Computed values

r²SCAN gives tetragonal NbScSr2O6 (space group I4/m, #87) (+3% uniaxial strain along [100], other dimensions held) (remark: doubtful) a harmonic mean of the directional hole effective masses of 1.975 m0.